First-principles data

Ta4N5 [I4/m], Sb_{Ta}, 1-in-16 replacement by BEEF-vdW → density of states within about 0.4 eV of the Fermi level 0.205 states/eV per atom
In2MnMoO6 [R3] by r²SCAN → reflectance at 589 nm 11.29 %, refractive index at 589 nm 1.999, extinction coefficient at 589 nm 0.140, refractive index at 193 nm 2.153, extinction coefficient at 193 nm 1.039
ordered In0.625Ga0.375Te0.125Se0.875 [P3m1], V_{Se}^{×} (site 7 of 7), pure-element reservoirs, 48-atom supercell by LDA (remark: doubtful: it includes the strain energy of another functional's geometry) → formation energy 3.25 eV
ordered Sr0.5Ca0.5CuP (11-20) surface [P-3m1], t_film = 4.0 Å by r²SCAN → electron affinity 2.42 eV
Sn2CuLi2 (1 0 1) surface [I41/amd], t_film = 8.6 Å by PBEsol → density of states within about 0.2 eV of the Fermi level 0.335 states/eV per atom
Cu2SrO3 [Cmmm], Ru_{Cu}, 1-in-12 replacement by PBEsol (remark: doubtful: two programs disagree under PBEsol) → density of states within about 0.4 eV of the Fermi level 0.320 states/eV per atom, net spin moment of the cell 2.993 μB, largest spin moment on one atom 1.642 μB
ZnNiPtTi [I-4m2], Hf_{Ti}, 1-in-8 replacement by r²SCAN → substitution energy 0.02 eV
Cu3Ag5 (1 0 0) surface [C2/m], t_film = 4.5 Å by HSE06 → work function 4.19 eV